Calculated properties

## gas-phase dissociative ionization e⁻ + AsMe2(iPr) → AsMe2⁺ + iPr + 2 e⁻
r2SCAN-D4//ωB97X-D3(BJ) results
remark: not checked against measurements
minimum energy thermochemically required for the reaction at 0 K: 10.21 eV

## Sn-substituted anatase TiO2 (6 Sn on Ti sites per 8 formula units), single quasirandom supercell with C2/m symmetry at zero stress
DFT-PBEsol results
remark: not checked against measurements
frequency of the lowest optical mode at Γ in the 24-atom cell without LO-TO splitting: 51 cm⁻¹
highest long-wavelength optical phonon frequency (24-atom cell, no longitudinal-transverse splitting): 760 cm⁻¹